1. tetragonal TiSr₂GeO₆ [P4/mmm]: HSE theoretical minimum direct energy gap 3.84 eV